Calculated properties

compound & system & theory & remark & result \\
\hline
a single Re adatom on monolayer h-BN & unreacted with the surface & DFT-PBEsol & the same calculation in r2SCAN+rVV10 missed its lab check & binding energy against the free atom (positive if bound) 0.10 eV \\
amorphous In-Ga-Zn oxide (In:Ga:Zn = 5:1:3) & O atom (bonded to 3 In and 1 Zn; 2.74 Å from the defect) at an O vacancy holding one H (charge -1; as H on metal; the missing O was bonded to 1 In, 1 Ga and 1 Zn; nearest metals Zn at 1.5 Å, In at 2.1 Å, Ga at 2.5 Å, Zn at 3.3 Å and Zn at 3.4 Å) & DFT-r2SCAN & such values missed their lab check; a learned potential made the glass; it may ionize in a larger cell; metals trap two of the electrons, and in HSE06 such forms are almost never as stable as charge +1 & quadrupole coupling C_Q of ¹⁷O 2.02 MHz; field-gradient asymmetry η 0.51 \\